DFT results

r²SCAN + transition-state theory with r²SCAN vibrations predicts that the Pd vacancy on Si-terminated MnP-type PdSi(100) (ideal cut) (remark: this method missed its lab check on pure metals' adatoms; its lowest form is Si vacancy plus Si on Pd's site; another, rearranged cut of this plane is lower; this ideal face wouldn't be stable in equilibrium) has a log10 of the defect's own diffusion coefficient in cm²/s at 300 °C (across [010]) of -13.5.